First-principles data

TiPt₂Al₄ (R3̄m), -0.75% isotropic strain within the (112̄0) plane / SevenNet-l3i5 (machine-learned potential) / E_strained − E_unstrained: 1.082 meV per atom / half-trace of the in-plane stress tensor (compression negative): -1.459 GPa
Ca2HfTiO6 (I4/m), +0.8% uniaxial strain along [100] / vdW-DF2 / E_strained − E_unstrained: 0.437 meV per atom / applied uniaxial stress (σ > 0 for tension): 1.525 GPa
La₂Pd₄Al₃Si (P4̄m2), +0.8% isotropic strain within the (100) plane / r2SCAN+SOC / E_strained − E_unstrained: 1.204 meV per atom / half-trace of the in-plane stress tensor (compression negative): 1.393 GPa
Si₂GeSn (Pmm2), (001) in-plane biaxial strain of +4.5%, no out-of-plane cell relaxation / r2SCAN meta-GGA / E_strained − E_unstrained: 45.70 meV per atom / half-trace of the in-plane stress tensor (compression negative): 6.213 GPa
YTa7O19 (P-6c2), +0.5% biaxial strain in the (0001) plane / PET-OMAD-S+D3(BJ) (machine-learned potential) / E_strained − E_unstrained: 0.820 meV per atom / half-trace of the in-plane stress tensor (compression negative): 2.148 GPa
AgCu₈ (P3̄1m), [11̄00] axis strained uniaxially by -0.5% / EAM (force field) / E_strained − E_unstrained: 0.121 meV per atom / applied uniaxial stress (σ > 0 for tension): -0.628 GPa
wurtzite InN (P63mc), +1.12% shear strain between [1-100] and [11-20] / r2SCAN+D4 / E_strained − E_unstrained: 0.341 meV per atom / τ_shear: 0.631 GPa
Ru₃CoCu₆Al₂ (Cm), [010] axis strained uniaxially by +3% / r2SCAN meta-GGA (remark: doubtful) / E_strained − E_unstrained: 4.467 meV per atom / applied uniaxial stress (σ > 0 for tension): 4.018 GPa
Nb₄P₅ (I4/m), (001) in-plane biaxial strain of +1%, no out-of-plane cell relaxation / PET-OMat-S (machine-learned potential) / E_strained − E_unstrained: 2.775 meV per atom / half-trace of the in-plane stress tensor (compression negative): 2.493 GPa
Cr4CoNiB4 (Pmmm), -1% biaxial strain in the (100) plane / MACE-MPA-0 (machine-learned potential) / E_strained − E_unstrained: 2.724 meV per atom / half-trace of the in-plane stress tensor (compression negative): -5.100 GPa
Zr₃Pd₂NiAl₃ (P6̄2m), [112̄0] axis strained uniaxially by +0.5% / SevenNet-0 (machine-learned potential) (remark: doubtful: it relaxed to a cell whose proportions differ from the given one's by over 8%) / E_strained − E_unstrained: 0.029 meV per atom / applied uniaxial stress (σ > 0 for tension): 0.122 GPa
Ag₂ClI (P3m1), under uniaxial strain of +1.5% in the [112̄0] direction, other dimensions fixed / DFT-LDA (remark: doubtful: this method may have relaxed the cell to another structure than the given one) / E_strained − E_unstrained: -1.468 meV per atom / applied uniaxial stress (σ > 0 for tension): 1.271 GPa
Ta₄VPd (Amm2), under uniaxial strain of +3% in the [100] direction, other dimensions fixed / MACE-MPA-0 (machine-learned potential) / E_strained − E_unstrained: 11.12 meV per atom / applied uniaxial stress (σ > 0 for tension): 6.812 GPa
Pb₆CdS₇ (I4/mmm), -1% isotropic strain within the (001) plane / r2SCAN meta-GGA / E_strained − E_unstrained: 2.499 meV per atom / half-trace of the in-plane stress tensor (compression negative): -1.479 GPa
CdZnSe₂ (P3m1), -1.2% isotropic strain within the (0001) plane / Stillinger-Weber (force field) / E_strained − E_unstrained: 2.971 meV per atom / half-trace of the in-plane stress tensor (compression negative): -1.596 GPa
Ti3Al (P63/mmc), +1.2% biaxial strain in the (10-10) plane / HSE06 hybrid DFT / E_strained − E_unstrained: 2.905 meV per atom / half-trace of the in-plane stress tensor (compression negative): 2.365 GPa